DFT results

| Formula | Symmetry | Case | Functional | Result |
|---|---|---|---|---|
| SbNbAs2Cl2 | P-6m2 | - | LDA | electronic DOS in a window of about ±0.2 eV centered on the Fermi energy 0.535 states/eV per atom |
| MgSnO2 | P4/nmm | cell parameters taken from CdSnO2 | mBJ | computed band gap 2.23 eV |
| In2CrO6 | P-31m | uniaxial strain ∥ [0001]: +1.5% | GGA-PBEsol | computed min. direct gap 0.649 eV |
| InS | - | ultrathin sheet, +1.5% in-plane uniaxial strain perpendicular to the shortest lattice vector | HSE06@PBE | conduction band minimum below the vacuum level 4.52 eV |
| Al2AsP | P3m1 | +3% biaxial strain in the (10-10) plane | PBE+D3 | strain energy per atom 19.05 meV atom⁻¹; avg. in-plane stress (+ = tension) 4.497 GPa |
| Sc2BiO4Br | P4/mmm | - | GGA-PBEsol | volume per atom 18.0 Å³ per atom |
| fluorite-type CoSi2 | - | under biaxial strain of +3% in the (001) plane | GGA-PBEsol | electronic DOS in a window of about ±0.2 eV centered on the Fermi energy 0.360 states/eV per atom; Fermi velocity averaged over the Fermi surface 7.081 10⁵ m/s; strain energy per atom 15.99 meV atom⁻¹; avg. in-plane stress (+ = tension) 6.876 GPa |
| ordered Zr0.5Ti0.5N | P4/mmm | uniaxial strain ∥ [001]: +1% | WC | electronic DOS in a window of about ±0.2 eV centered on the Fermi energy 0.431 states/eV per atom |